{"formula": "amorphous SiO2 with a surface OH density of 4.1 nm⁻²", "case": "band of the antisymmetric Si-C stretch of CH3 bonded to Si (mixed with the rock of CH3 bonded to Si; skeletal bend at Si bonded to two C, N and O; one mode per cell) at the reacting site after the step O-H* + SiMe3(NEt2) → O-SiMe2(NEt2)* + CH4, simulation cell of 1.5 nm²", "xc": "DFT (PBEsol)", "remark": "not checked against measurements; one small patch, and a learned potential made the glass; the product may have lower forms", "infrared intensity per cell for polarization perpendicular to the surface [km/mol]": 0.5}
{"formula": "zinc-blende GaAs", "sg": "F-43m", "case": "C on As's site next to Ga on As's site, charge 0, spin 1/2, about Cs symmetry, nucleus: Ga with 4 As at 2.45 to 2.48 Å, 6.04 Å from the atom with the most spin, mean of 2 alike", "xc": "r2SCAN on HSE06 geometries", "remark": "probably depends on the cell's size", "site spin magnetisation (Voronoi-cell integration) [electrons]": 0.013}
{"formula": "Al(CH3CH(CH2)CH3)2(iPr-amd) adsorbed on Al/Cu-terminated θ-CuAl2(101)", "case": "iPr-amd: N,N'-diisopropylacetamidinate", "xc": "detailed balance with unit sticking on optB88-vdW//rev-vdW-DF2", "remark": "the same calculation in rev-vdW-DF2 missed its lab check on binding energies", "lg(k_des/s⁻¹) at T = 200 °C": 6.6, "lg(k_des/s⁻¹) at T = 300 °C": 9.0, "lg(k_des/s⁻¹) at T = 400 °C": 10.7}
{"formula": "an extra B atom in amorphous Ti60Ni40", "case": "mean over cells, without zero-point energy", "xc": "RPBE on rescaled r2SCAN geometries", "remark": "not checked against measurements; the chain of hops may not join up in DFT; a learned potential made the glass", "activation energy of permeation per atom, relative to α-rhombohedral B [eV]": 0.35}
{"formula": "amorphous In-Ga-Zn-O (In:Ga:Zn = 3:1:1)", "case": "O atom (bonded to 3 In and 1 Zn at 1.94 to 2.33 Å), pristine structure from quench run 8", "xc": "LAK on r2SCAN geometries", "remark": "such values missed their lab check; a learned potential made the glass", "¹⁷O quadrupole coupling constant (C_Q) [MHz]": 3.42}
{"formula": "ferroelectric o-phase (Pca21) ZrO2 (001) layer between two grounded Ti-terminated TiN (111) contacts", "case": "8 cation planes thick, rock-salt TiN strained to fit the film, abrupt single-domain model, polarization counted from cubic fluorite, with 1/2 F added for each outermost cation at its top interface, polarized toward the top interface", "xc": "HSE06 band edges on the r2SCAN+rVV10 line-up", "remark": "this method missed its lab check", "n-type SBH (polarization away from the interface) [eV]": 1.28, "electron barrier Φe at the interface with positive bound polarization charge [eV]": 1.24, "hole injection barrier at the electrode from which the polarization points away [eV]": 4.30, "Schottky barrier for holes ΦBp (P toward the contact) [eV]": 4.33}
{"formula": "cubic BN", "case": "phosphorus interstitial (P_i), in the lowest-lying minimum on its diffusion path", "xc": "DFT (r2SCAN)", "remark": "a rival form or path lies close; not checked against measurements", "min eig(Pij), elastic dipole tensor, q = +1, EF − E_VBM = 0 (positive for expansion) [eV]": 22.3, "intermediate principal value of the force dipole tensor (elastic dipole, positive for dilation of the crystal) in the +1 charge state, EF at the valence band top [eV]": 36.7, "largest principal elastic dipole component, q = +1, Fermi level referenced to and set at the VBM (positive sign for lattice dilation) [eV]": 65.3}
{"formula": "AlH3(N(CH3)3) adsorbed on Al-terminated Al3Ti(110) precovered with 3.6 N(CH3)2 per nm²", "case": "A = 1.4 nm²", "xc": "rev-vdW-DF2", "remark": "an adsorbed state may be short-lived; it may split as it lands", "intramolecular Al–N bond length of the adsorbed species [Å]": 2.06, "intramolecular C–N bond length of the adsorbed species [Å]": 1.48, "intramolecular Al–H bond length of the adsorbed species [Å]": 1.61}
{"formula": "hydroxylated wz-ZnO(0001) (5.6 μ-OH nm⁻²)", "case": "surface Zn atom (bonded to 4 O; 1.3 Å below the adsorbate-free surface's top heavy atom) beside the adsorbed product of the step O-Sn(OMe)3* + H2O → O-Sn(OH)(OMe)2* + MeOH (earlier: Sn(OMe)4 monomer binds at O-H and loses OMe as MeOH), surface concentration Γ = 0.92 nm⁻²", "xc": "r2SCAN+rVV10", "remark": "the slab has an unscreened polarization field; the product may have lower forms", "smallest bond length d(Zn–O) [Å]": 1.96, "maximum Zn–O bond length [Å]": 2.13}
{"formula": "InGaZnO4 quenched into the amorphous state at 3 K ps⁻¹", "case": "Ga atom (bonded to 4 O; 3.13 Å from the defect) at an O vacancy with one H 3.6 Å away (charge -1; as H on metal; the missing O was bonded to 2 In and 1 Zn; the metals nearest to the vacant site are Zn at 1.4 Å, Ga at 1.5 Å, In at 2.4 Å, Zn at 2.9 Å and Zn at 3.5 Å)", "xc": "LAK on r2SCAN geometries", "remark": "such values missed their lab check; a learned potential made the glass; metals trap two of the electrons, and in HSE06 such forms are almost never as stable as charge +1", "⁷¹Ga quadrupole coupling C_Q (eQV_zz/h) [MHz]": -12.6}
{"formula": "reaction H2O2* → 2 OH* on Ir(111) precovered with 2.5 Me-amd per nm²", "case": "1.61 nm² cell, Me-amd: N,N'-dimethylacetamidinate", "xc": "harmonic transition-state theory on rev-vdW-DF2", "remark": "this method missed its lab check on clean surfaces' barriers", "log10 of the forward rate constant in s⁻¹ at 200 °C": 10.7, "log10 of the forward rate constant in s⁻¹ at 300 °C": 10.9, "log10 of the forward rate constant in s⁻¹ at 400 °C": 11.1, "log10 of the site-normalized backward rate constant in s⁻¹ at unit coverages, 300 °C": -8.1}
{"formula": "gas-phase conversion of RhH(CO)4 to Rh(CH3CH2O)(CO)4 via protonolysis by CH3CH2OH with release of H2", "xc": "ωB97X-D3(BJ)", "first reactant's reacting Rh–H bond length [Å]": 1.58, "Mayer's bond order for the reacting rhodium-hydrogen bond in the first-listed reactant": 0.78, "Hirshfeld partial charge on the Rh atom of the first reactant [e]": 0.16, "R_H–O (reacting bond in reactant 2) [Å]": 0.96, "Mayer bond index for the H-O bond that reacts in the second reactant": 0.98}